Calculated properties

Within PET-MAD-S 1.6 (machine-learned potential), trigonal IrRh2 (#164) (-2.4% biaxial strain in the (0001) plane, other dimensions held) is found to have an energy relative to the unstrained cell of 35.62 meV/atom and a mean in-plane stress, positive in tension of -18.32 GPa. Within Stillinger-Weber (force field), tetragonal Hg2SSe (#115) (+1% biaxial strain in the (001) plane, other dimensions held) is found to have an energy relative to the unstrained cell of 2.104 meV/atom and a mean in-plane stress, positive in tension of 1.248 GPa. MgCdZnO3 (Cm) (+2% uniaxial strain along [001]) was studied in MACE-MPA-0+D3(BJ) (machine-learned potential), where its energy relative to the unstrained cell equals 0.733 meV/atom and its uniaxial stress, positive in tension equals 0.915 GPa. Ta3CN2 (Amm2) (-3.6% biaxial strain in the (001) plane, other dimensions held) was studied in PET-OMat-S (machine-learned potential), where its energy relative to the unstrained cell equals 76.36 meV/atom and its mean in-plane stress, positive in tension equals -31.41 GPa. Within PET-OMAD-S (machine-learned potential), monoclinic GeSiN2O (#9) (+1% biaxial strain in the (100) plane) is found to have an energy relative to the unstrained cell of 2.176 meV/atom and a mean in-plane stress, positive in tension of 2.556 GPa. Within PET-OMat-S (machine-learned potential), Pt2Ni2GeSi3 (Pm) (+2% biaxial strain in the (010) plane) is found to have an energy relative to the unstrained cell of 4.893 meV/atom and a mean in-plane stress, positive in tension of 2.566 GPa. ZnTe (P63mc) (+1% biaxial strain in the (0001) plane) was studied in DFT (PBEsol), where its energy relative to the unstrained cell equals 1.862 meV/atom and its mean in-plane stress, positive in tension equals 1.005 GPa. Within PBE+D3(BJ), monoclinic AsPN2Cl4 (#8) (+3% uniaxial strain along [010]) is found to have an energy relative to the unstrained cell of 0.480 meV/atom and a uniaxial stress, positive in tension of 0.331 GPa. monoclinic In3GaN4 (#12) (+1.6% biaxial strain in the (001) plane) was studied in GFN1-xTB (tight binding), where its energy relative to the unstrained cell equals 4.943 meV/atom and its mean in-plane stress, positive in tension equals 3.580 GPa. emplectite CuBiS2 (+3% uniaxial strain along [100], other dimensions held) was studied in PET-OMAD-S (machine-learned potential), where its energy relative to the unstrained cell equals 5.057 meV/atom and its uniaxial stress, positive in tension equals 2.470 GPa. Within SevenNet-l3i5 (machine-learned potential), rhombohedral Hf3Mo3Sn2 (#155) (+2.4% biaxial strain in the (11-20) plane, other dimensions held) is found to have an energy relative to the unstrained cell of 20.89 meV/atom and a mean in-plane stress, positive in tension of 7.069 GPa. Within MACE-MPA-0+D3(BJ) (machine-learned potential), tetragonal YSc2InN4 (#119) (-2% biaxial strain in the (001) plane) is found to have an energy relative to the unstrained cell of 12.71 meV/atom and a mean in-plane stress, positive in tension of -8.553 GPa. Within CHGNet 0.3.0+D3(BJ) (machine-learned potential), tetragonal Sr2HfTiO6 (#123) (-1.5% uniaxial strain along [100]) is found to have an energy relative to the unstrained cell of 1.907 meV/atom and a uniaxial stress, positive in tension of -3.136 GPa. antifluorite rubidium selenide (+2.4% biaxial strain in the (110) plane, other dimensions held) was studied in PBE+D3(BJ), where its energy relative to the unstrained cell equals 5.125 meV/atom and its mean in-plane stress, positive in tension equals 0.754 GPa. 1T-hafnium diselenide (#164) (+2% biaxial strain in the (0001) plane) was studied in PBE+rVV10L, where its energy relative to the unstrained cell equals 8.130 meV/atom and its mean in-plane stress, positive in tension equals 2.486 GPa. Within PET-OMAD-S (machine-learned potential), monoclinic Ni3Cu3Sn2 (#6) (+3% shear strain between [010] and [001]) is found to have an energy relative to the unstrained cell of 2.039 meV/atom and a shear stress of 1.666 GPa. anti-CdI2-type ditungsten carbide (-0.8% biaxial strain in the (0001) plane) was studied in MACE-MPA-0 (machine-learned potential), where its energy relative to the unstrained cell equals 2.035 meV/atom and its mean in-plane stress, positive in tension equals -3.238 GPa. Within MACE-MPA-0 (machine-learned potential), Nb2WTiO8 (Pm) (+0.8% biaxial strain in the (001) plane) is found to have an energy relative to the unstrained cell of 0.726 meV/atom and a mean in-plane stress, positive in tension of 1.234 GPa. Within RPBE, beta-tridymite SiO2 (P63/mmc) (+0.8% uniaxial strain along [0001]) is found to have an energy relative to the unstrained cell of 0.697 meV/atom and a uniaxial stress, positive in tension of 1.560 GPa. 8H-silicon carbide (#186) (+3% biaxial strain in the (10-10) plane) was studied in EDIP (force field), where its energy relative to the unstrained cell equals 27.25 meV/atom and its mean in-plane stress, positive in tension equals 13.49 GPa. orthorhombic TiPtSiGe (#31) (+3% uniaxial strain along [100], other dimensions held) was studied in PET-OMat-S (machine-learned potential), where its energy relative to the unstrained cell equals 6.783 meV/atom and its uniaxial stress, positive in tension equals 4.368 GPa. ε-triiron nitride (+2% biaxial strain in the (11-20) plane) was studied in MACE-MPA-0 (machine-learned potential), where its energy relative to the unstrained cell equals 6.963 meV/atom and its mean in-plane stress, positive in tension equals 5.277 GPa. monoclinic MnFe2Ni (#12) (+2% biaxial strain in the (001) plane, other dimensions held) was studied in MEAM (force field), where its energy relative to the unstrained cell equals 9.782 meV/atom and its mean in-plane stress, positive in tension equals 6.299 GPa. trigonal Sn2GeTe3 (#164) (+2% biaxial strain in the (11-20) plane) was studied in PET-MAD-S 1.6 (machine-learned potential), where its energy relative to the unstrained cell equals 5.967 meV/atom and its mean in-plane stress, positive in tension equals 1.508 GPa.